[HSE06 hybrid DFT] ordered SnSe₀.₅S₀.₅ in P4/mmm (remark: doubtful: it includes the strain energy of another functional's geometry): mixing energy relative to SnSe and SnS in the Fm-3m structure = 14.28 meV per atom
[DFT (PBEsol)] ordered SnSe₀.₇₅S₀.₂₅ in Pm-3m (remark: doubtful: the cell and its end members may not have kept one structure): mixing energy relative to SnSe and SnS in the Fm-3m structure = 10.21 meV per atom